DFT results

| crystal | symmetry | system | functional | remark | result | measured |
|---|---|---|---|---|---|---|
| Nb2VAlO8 | Cm | - | hybrid DFT (HSE06) | - | magnetic moment 0.17 μB per atom | - |
| ordered In0.25Ga0.75P0.25As0.75 | Pmm2 | - | hybrid DFT (HSE06) | - | calculated widest gap near the Fermi level 1.243 eV; calculated gap between filled and empty levels 1.243 eV | - |
| BeZnSe2 | Pna21 | Bi substituting for Se (site 1 of 2), 1 in 16 | DFT-PBEsol | doubtful: the moment doesn't fit the electron count, so bands are partly filled on this k-mesh | net spin moment of the cell 0.896 μB; largest spin moment on one atom 0.137 μB | - |
| Zn6SSe2Te3 | P3m1 | - | DFT (r2SCAN) | - | lattice constant a 4.140 Å; lattice constant c 20.25 Å | - |
| wurtz-stannite copper zinc silicon sulfide | - | I at the S position (I(S)) (site 1 of 3), with 12.5% iodine | DFT (LDA) | doubtful: the moment doesn't fit the electron count, so bands are partly filled on this k-mesh | calculated widest gap near the Fermi level 0.517 eV; calculated gap between filled and empty levels 0.000 eV | undoped Cu2ZnSiS4 (wurtz-stannite, Pmn21): band gap 2.97 eV (300 K, indirect) |
| CdRb4P2 | R-3m | - | PET-OMat-S (machine-learned potential) | - | shear modulus (Hill average) 5.99 GPa; Young's modulus (Hill average) 15.67 GPa; elastic constant C11 23.45 GPa; elastic constant C12 8.49 GPa; elastic constant C13 7.10 GPa; elastic constant C33 31.48 GPa | - |
| W4STe7 | Cm | neutral S interstitial, 24-atom cell | HISS | - | calculated widest gap near the Fermi level 0.557 eV; calculated gap between filled and empty levels 0.557 eV | - |
| Hf2Fe3Sn | P63/mmc | neutral Fe vacancy, 36-atom cell, from the pure elements | PET-OMat-S (machine-learned potential) | - | formation energy 1.89 eV | - |
| CoBaP2O7 | P-1 | Ge at the P position (Ge(P)) (site 1 of 2), 1/12 substitution | DFT (r2SCAN) | doubtful | substitution energy 3.75 eV | - |
| TeSe2 | R-3m | two-dimensional (2D) nanosheet, 1 layer thick | HSE06+D3 | - | ionization energy 5.82 eV | - |
| Al5Rh6Mn | Cmmm | (010) surface, film thickness 12.6 Å | hybrid DFT (HSE06) | doubtful: it includes the strain energy of another functional's geometry | surface energy 2.29 J/m² | - |
| Ta2FeS6 | C2/m | neutral vacancy on the S sublattice (V(S)) (site 2 of 3), 27-atom supercell, elemental reference states | hybrid DFT (HSE06) | doubtful: it includes the strain energy of another functional's geometry | formation energy 1.74 eV | - |
| Ni4ScLa | F-43m | Zr at the Sc position (Zr(Sc)), 1/4 substitution | vdW-DF2 | doubtful: it includes the strain energy of another functional's geometry | substitution energy 0.77 eV | - |
| Cs4CuAgAs2 | C2/m | - | optB88-vdW | doubtful: it includes the strain energy of another functional's geometry | energy of mixing from Cs2AgAs and Cs2CuAs in the Cmcm structure 1.915 meV/atom | - |
| TiMnInS3 | Cmcm | neutral antisite In on the Ti sublattice (In(Ti)), 36-atom supercell, elemental reference states | DFT (r2SCAN) | not the ground state; doubtful: it includes the strain energy of another functional's geometry | formation energy 3.90 eV | - |
| ordered Zn0.125Cd0.875S0.25Se0.5Te0.25 | Imm2 | - | DFT (r2SCAN) | - | formation energy -0.68 eV per atom | - |
| Ni6Pt6CoFe | Cm | - | DFT (r2SCAN) | - | formation energy -0.06 eV per atom | - |
| Sn2Ge3Si7 | Pm | C substituting for Ge (site 2 of 3), 1 in 6 | PET-OMAD-S (machine-learned potential) | - | substitution energy 1.55 eV | - |
| Ir3HfCa2 | P6_3/mmc | neutral antisite Hf on the Ir sublattice (Hf(Ir)), 36-atom supercell | DFT (r2SCAN) | - | density of states within about 0.4 eV of the Fermi level 0.593 states/eV per atom | - |
| AuYSi | Pnma | (001) surface, film thickness 11.6 Å | DFT (r2SCAN) | - | work function 3.09 eV | - |
| SnGe5 | P-4m2 | P at the Ge position (P(Ge)) (site 3 of 6), 1/20 substitution | DFT (r2SCAN) | - | substitution energy 0.61 eV | - |
| Ga3FeSc4 | P4/mmm | - | hybrid DFT (HSE06) | - | density of states within about 0.2 eV of the Fermi level 0.242 states/eV per atom | - |
| Ga5N3As2 | C2 | - | DFT-PBEsol | - | formation energy -0.30 eV per atom | - |
| ScRbTe2 | P6_3/mmc | (11-20) surface, film thickness 8.5 Å | HISS+SOC | - | calculated smallest direct gap 2.418 eV | - |
| shandite Sn2Co3S2 | - | neutral vacancy on the Sn sublattice (V(Sn)) (8-fold site), 28-atom supercell, elemental reference states | MS2 | doubtful: it includes the strain energy of another functional's geometry | formation energy 2.06 eV | - |
| NbBaAs | P4/nmm | neutral vacancy on the Ba sublattice (V(Ba)), 24-atom supercell, elemental reference states | MS-PBEl | doubtful: it includes the strain energy of another functional's geometry | formation energy 1.94 eV | - |
| Sn2SrSe3 | - | (010) slab, approximately 11 Å thick, indexed in the unit cell of the ordered structure | mTASK | - | ionization energy 4.22 eV | - |
| MnMgRb2F6 | P4/mmm | neutral vacancy on the Rb sublattice (V(Rb)), 30-atom supercell, elemental reference states | DFT-PBEsol | not the ground state | formation energy 3.04 eV | - |
| La2Pd3ZnGe4 | C222 | Sn substituting for Ge (site 2 of 3), 1 in 12 | SOGGA11 | - | density of states within about 0.4 eV of the Fermi level 0.412 states/eV per atom | - |
| kotulskite (PdTe) | P63/mmc | Nb substituting for Pd, 1 in 16 | DFT (r2SCAN) | - | density of states within about 0.4 eV of the Fermi level 0.569 states/eV per atom | - |
| Sc5AsSe4 | Immm | - | MGGAC | - | calculated band gap 0.00 eV | - |
| NiMg2Si | P6_3/mmc | (11-20) surface, film thickness 8.2 Å | DFT (r2SCAN) | - | surface energy 1.14 J/m² | - |